Computed values

Q: What does DD-PBE0 on HSE06 geometries give for O on N's site next to Sc on Al's site in wurtzite AlN (space group P63mc) (charge 0, spin 1/2, about C1 symmetry, nucleus: N with 4 Al at 1.87 to 1.90 Å, 3.6 Å from the atom with the most spin)?
A: The a<sub>iso</sub>(¹⁴N) is 26.3 MHz, the ¹⁴N anisotropic hyperfine constant b (A∥ = a + 2b) is 1.66 MHz, the ¹⁴N nuclear quadrupole coupling constant is -0.24 MHz and the site spin magnetisation (Voronoi-cell integration) is 0.051 electrons.

Task: estimate the CCSD(T)//ωB97X-D3(BJ) result for the gas-phase dissociative ionization e⁻ + SeCl(OSiMe3) → Se(OSiMe3) + Cl⁺ + 2 e⁻ (remark: not checked against measurements).
Answer: 0 K thermochemical threshold energy 15.52 eV

Q: What does LAK on r2SCAN geometries give for an O atom (bonded to 2 Ga; 3.19 Å from the defect) at interstitial H (charge -1; as a hydroxyl; nearest metals Ga at 2.3 Å, Ga at 2.5 Å, Ga at 2.6 Å, Ga at 2.7 Å and Ga at 2.7 Å) in a-In-Ga-O (cation ratio In:Ga = 1:5) (remark: such values missed their lab check; a learned potential made the glass; metals trap two of the electrons, and in HSE06 such forms are almost never as stable as charge +1; includes a lasting rearrangement of the glass)?
A: The ¹⁷O C_Q is 5.45 MHz.

Q: What does HSE06-D3(BJ)//r2SCAN+rVV10 give for the reaction C2H5* + H* → C2H6(g) (recombinative desorption) at two neighbouring top atoms (N-C2H5 and N-H) on otherwise H-covered GaN(000-1) (H on three top atoms in four, 1.05 nm² cell) (remark: not checked against measurements; its electronic state is in doubt)?
A: The reaction energy to the adsorbed products, before desorption is 3.87 eV and the energy of desorption of the gaseous product is 0.33 eV.

Q: What does HISS give for a Ga-on-P antisite (GaP) in cubic GaP (N↑ − N↓ equivalent to 2 μB at q = 0 and 1 μB at q = -1) (remark: the spin is unsure; such values missed their lab check)?
A: The Franck–Condon shift d<sub>FC</sub> in charge state 0, from the geometry of charge state -1 is 0.29 eV, the mean number of phonons emitted (Huang–Rhys factor) on relaxing in charge state 0 from the charge -1 geometry is 14, the ħΩ (charge 0, 0/-1 configuration coordinate) is 20 meV, the Franck–Condon shift d<sub>FC</sub> in charge state -1, from the geometry of charge state 0 is 0.34 eV, the mean number of phonons emitted (Huang–Rhys factor) on relaxing in charge state -1 from the charge 0 geometry is 14 and the ħΩ (charge -1, 0/-1 configuration coordinate) is 24 meV.

Task: estimate the rev-vdW-DF2 result for Ir substituting for one Ru atom at a depth of 4.4 Å in Ru(10-11) (remark: this method missed its lab check on pure metals).
Answer: energy to replace one ruthenium atom with iridium using the elemental solids as reservoirs -0.23 eV

Q: What does RPBE give for an O vacancy near the interface of monoclinic HfO<sub>2</sub>(001) on amorphous SiO<sub>2</sub> (6.0 Å into the amorphous SiO2 from interface 1, total charge 0, reaction: Si-Si + HCl → Si-Cl + H-Si) (remark: one path at one site in one model; the reactants have a lower arrangement; not checked against measurements)?
A: The relative energy of the initial state (zero: separated neutral site and HCl gas molecule) is 1.01 eV.

Task: estimate the r2SCAN+rVV10 result for a shorted capacitor of polar (Pca21) Hf0.5Zr0.5O2 (001) on Ti-ended TiN(111) and under Au(111) (8 cation planes thick, ordered alloy, rock-salt TiN and fcc Au strained to fit the film, abrupt single-domain model, polarization counted from cubic fluorite, polarized away from the top interface, planes counted from the interface that the polarization points away from) (remark: not checked against measurements; the film became distorted at an interface).
Answer: average cation Bader charge in cation layer 7 2.55 e and average cation Bader charge in cation layer 8 2.01 e